SiI$_{2}$N(C(CH$_{3}$)(NCH(CH$_{3}$)$_{2}$))(CH(CH$_{3}$)$_{2}$)* on CoSi$_{2}$(111) (Si termination) | rev-vdW-DF2 | longest Si-I bond length within the adsorbate 2.61 Å
SiI$_{2}$OCH(CH$_{3}$)$_{2}$(ads) on Si-terminated TiSi$_{2}$(111), C54 phase | rev-vdW-DF2 | longest Si-I bond length within the adsorbate 2.56 Å